Computed values

crystal & system & method & remark & activation energy from the adsorbed state [eV] & saddle-point energy relative to the reactant asymptote [eV] & E$_{a}$,rev (from adsorbed products) [eV] & effective barrier with desorption included (largest climb from any state to a later one along the reaction path) [eV] \\
\hline
amorphous SiO$_{2}$ with a surface OH density of 4.1 nm⁻² & reaction O-H* + Ta(NMe2)5 → O-Ta(NMe2)4* + HNMe2 (first ligand exchange), in-plane supercell area of 1.45 nm² & r2SCAN+rVV10 & this method missed its lab check on barriers; a barrierless path may exist; a lower path may exist; one patch of a glass that a learned potential made & 0.02 & -1.24 & 0.72 & 0.49 \\